We ran anisotropic Eliashberg theory in PBEsol on CaLaBe2Si2 [P-3m1, trigonal] and found that its superconducting transition temperature from anisotropic Eliashberg theory is 0.3 K.

When Zr3TiPb2N2 [P3m1, trigonal] is calculated with anisotropic Eliashberg theory in PBEsol, the superconducting transition temperature from anisotropic Eliashberg theory is 0.4 K.

When Ru2AlSi [Fm-3m, cubic] is calculated with anisotropic Eliashberg theory in PBEsol, the superconducting transition temperature from anisotropic Eliashberg theory is 0.7 K.

When LiSc2Tc [Fm-3m, cubic] is calculated with anisotropic Eliashberg theory in PBEsol, the superconducting transition temperature from anisotropic Eliashberg theory is 0.0 K.

We ran anisotropic Eliashberg theory in PBEsol on YPd2B2C (yttrium palladium borocarbide) [I4/mmm, tetragonal] and found that its superconducting transition temperature from anisotropic Eliashberg theory is 22.1 K. When it is measured, the superconducting temperature is 23 K (approximate).

When Sc2ON [R-3m, rhombohedral] is calculated with anisotropic Eliashberg theory in PBEsol, the superconducting transition temperature from anisotropic Eliashberg theory is 0.2 K.

We ran anisotropic Eliashberg theory in PBEsol on Nb5W [P-3m1, trigonal] and found that its superconducting transition temperature from anisotropic Eliashberg theory is 7.5 K.

We ran anisotropic Eliashberg theory in PBEsol on YRhGeH [P4/nmm] and found that its superconducting transition temperature from anisotropic Eliashberg theory is 0.8 K.

When YMgIr4 [F-43m, cubic] is calculated with anisotropic Eliashberg theory in PBEsol, the superconducting transition temperature from anisotropic Eliashberg theory is 10.9 K.

When CdIn3Sb4 [P-43m, cubic] is calculated with anisotropic Eliashberg theory in PBEsol, the superconducting transition temperature from anisotropic Eliashberg theory is 0.0 K.

When A15 Mo3Re is calculated with anisotropic Eliashberg theory in PBEsol, the superconducting transition temperature from anisotropic Eliashberg theory is 7.8 K. Measurements on it find a superconducting temperature of 15 K (A15).

When LaRhIr2Ga2 [Cmmm] is calculated with anisotropic Eliashberg theory in PBEsol, the superconducting transition temperature from anisotropic Eliashberg theory is 5.4 K.

When Rh3TlSn2 [P6/mmm, hexagonal] is calculated with anisotropic Eliashberg theory in PBEsol, the superconducting transition temperature from anisotropic Eliashberg theory is 0.0 K.

We ran anisotropic Eliashberg theory in PBEsol on La2Te [I4/mmm, tetragonal] and found that its superconducting transition temperature from anisotropic Eliashberg theory is 3.1 K.

When CaRh6BeSi3 [P-6m2, hexagonal] is calculated with anisotropic Eliashberg theory in PBEsol, the superconducting transition temperature from anisotropic Eliashberg theory is 0.0 K.

When LiIr2Ga [Fm-3m, cubic] is calculated with anisotropic Eliashberg theory in PBEsol, the superconducting transition temperature from anisotropic Eliashberg theory is 2.1 K.

We ran anisotropic Eliashberg theory in PBEsol on LiCaAl4 [R-3m, rhombohedral] and found that its superconducting transition temperature from anisotropic Eliashberg theory is 2.3 K.

We ran anisotropic Eliashberg theory in PBEsol on La6YTh [Fm-3m, cubic] and found that its superconducting transition temperature from anisotropic Eliashberg theory is 10.8 K.

We ran anisotropic Eliashberg theory in PBEsol on MgCu2-type ZrW2 and found that its superconducting transition temperature from anisotropic Eliashberg theory is 0.0 K. In experiments on ZrW2 (Fd-3m), the superconducting temperature is 2.16 K.

When NbP (niobium monophosphide) [P63/mmc, hexagonal] is calculated with anisotropic Eliashberg theory in PBEsol, the superconducting transition temperature from anisotropic Eliashberg theory is 0.1 K.

When GaBr (gallium monobromide) [P-3m1, trigonal] is calculated with anisotropic Eliashberg theory in PBEsol, the superconducting transition temperature from anisotropic Eliashberg theory is 1.5 K.

We ran anisotropic Eliashberg theory in PBEsol on La2Cu [C2/m, monoclinic] and found that its superconducting transition temperature from anisotropic Eliashberg theory is 5.0 K.

When YGe [Pnma] is calculated with anisotropic Eliashberg theory in PBEsol, the superconducting transition temperature from anisotropic Eliashberg theory is 0.0 K.

We ran anisotropic Eliashberg theory in PBEsol on NaMgPdH6 [F-43m, cubic] and found that its superconducting transition temperature from anisotropic Eliashberg theory is 81.7 K.

We ran anisotropic Eliashberg theory in PBEsol on RaAg2 [P6/mmm] and found that its superconducting transition temperature from anisotropic Eliashberg theory is 0.0 K.

We ran anisotropic Eliashberg theory in PBEsol on MgCdGa [F-43m] and found that its superconducting transition temperature from anisotropic Eliashberg theory is 0.0 K.

We ran anisotropic Eliashberg theory in PBEsol on HfMoRe [Imma, orthorhombic] and found that its superconducting transition temperature from anisotropic Eliashberg theory is 4.4 K.

We ran anisotropic Eliashberg theory in PBEsol on Ac2Cu2I [P-6m2, hexagonal] and found that its superconducting transition temperature from anisotropic Eliashberg theory is 0.2 K.

When LuCuSb2 [P4/nmm, tetragonal] is calculated with anisotropic Eliashberg theory in PBEsol, the superconducting transition temperature from anisotropic Eliashberg theory is 0.2 K.

When PdAgH2 [R-3m] is calculated with anisotropic Eliashberg theory in PBEsol, the superconducting transition temperature from anisotropic Eliashberg theory is 0.7 K.

We ran anisotropic Eliashberg theory in PBEsol on VGa3 [I4/mmm, tetragonal] and found that its superconducting transition temperature from anisotropic Eliashberg theory is 0.0 K.

We ran anisotropic Eliashberg theory in PBEsol on ErNb4C5 [R-3m, rhombohedral] and found that its superconducting transition temperature from anisotropic Eliashberg theory is 10.4 K.